DFT results

PBEsol gives hexagonal AgTi5 in P-6m2 a lowest q = 0 optical phonon frequency ν_opt (minus sign if imaginary) of 52.47 cm^-1.

GAM gives Sc2Se3 in C2/m (remark: without LO-TO splitting) a highest optical phonon frequency at Γ of 269 cm^-1.